According to BLYP, Ba₂NF (R3̄m, No. 166) ((0001) in-plane biaxial strain of +1.6%) has a mean atomic volume of 25 Å³/atom.
According to r2SCAN+rVV10, CuAuPt₄ (P4/mmm, No. 123) has a mean atomic volume of 15 Å³/atom.
At the r2SCAN level, ordered CuCd₀.₅Zn₀.₅O₂ (I4̄2m, No. 121) shows a mean atomic volume of 11 Å³/atom.
According to vdW-DF2, RhAu₂Fe (I4̄m2, No. 119) (at 4 GPa) has a mean atomic volume of 17 Å³/atom.